Computed values

## gas-phase reaction AlF3(NHMe2) → AlF3 + HNMe2
a collision-limit estimate on PBE0-D3(BJ) results
remark: not checked against measurements
upper-limit estimate of log10(k<sub>∞</sub> / s⁻¹) at T = 200 °C: -2.4
upper-limit estimate of log10(k<sub>∞</sub> / s⁻¹) at T = 300 °C: 1.2
upper-limit estimate of log10(k<sub>∞</sub> / s⁻¹) at T = 400 °C: 3.7

## gas-phase reaction [In(OiPr)3]2 → 2 In(OiPr)3
a collision-limit estimate on PBE0-D3(BJ) results
remark: not checked against measurements
upper-limit estimate of log10(k<sub>∞</sub> / s⁻¹) at T = 200 °C: -4.7
upper-limit estimate of log10(k<sub>∞</sub> / s⁻¹) at T = 300 °C: -0.5
upper-limit estimate of log10(k<sub>∞</sub> / s⁻¹) at T = 400 °C: 2.4